{"compound": "rhombohedral C5Sn3", "space_group": "R3m, #160", "method": "HSE06", "energy of formation [eV/atom]": 1.4}
{"compound": "rhombohedral vanadium disulfide", "space_group": "R-3m, #166", "method": "PBEsol+SOC", "net moment [μB/atom]": 0.2}
{"compound": "monoclinic K2GaBiO4", "space_group": "P2/m, #10", "method": "PBEsol", "mean electron mass [m_e]": 0.59}
{"compound": "monoclinic indium tantalate", "system": "+6.75% shear deformation between [100] and [010]", "method": "HSE06", "computed smallest direct gap [eV]": 5.462}
{"compound": "tetragonal LiCdPSe4", "space_group": "I-4, #82", "method": "BEEF-vdW", "hole mass (harmonic mean over directions) [m_e]": 0.876}
{"compound": "orthorhombic V2Cu", "space_group": "Fmmm, #69", "method": "PBEsol", "lowest optical phonon at the zone centre (negative if imaginary) [cm⁻¹]": 124.1, "electron-phonon coupling constant λ": 0.439, "electrons' mean free path at 300 K [nm]": 5.353}
{"compound": "monoclinic SnV2O6", "space_group": "C2/c, #15", "method": "PBEsol", "transverse speed of sound in a polycrystal [km/s]": 2.636, "elastic Debye temperature [K]": 394.1}
{"compound": "tetragonal Rh2Cu3", "space_group": "I4/mmm, #139", "system": "external pressure of 16 GPa", "method": "optB88-vdW", "remark": "doubtful", "net moment [μB/atom]": 0.0}
{"compound": "tetragonal Rb2CdF4", "space_group": "I4/mmm, #139", "method": "vdW-DF2", "mean electron mass [m_e]": 0.51}
{"compound": "wurtzite magnesium selenide", "space_group": "P63mc, #186", "system": "+3.6% (11-20) biaxial strain", "method": "r²SCAN", "strain normal to the (11-20) plane [%]": -3.067}
{"compound": "trigonal TiAs2O6F2", "space_group": "P-3m1, #164", "method": "optB86b-vdW", "remark": "doubtful: it includes the strain energy of another functional's geometry", "energy of formation [eV/atom]": -1.9}
{"compound": "trigonal YAlP2", "space_group": "P3m1, #156", "method": "rSCAN", "computed band gap [eV]": 1.7}